Crystal & Space group & Case & Method & Ionization energy [eV] \\
\hline
WMoS$_4$ & Cmm2 & free-standing 2D crystal, 2 layers & HSE06+D3(BJ) & 5.85 \\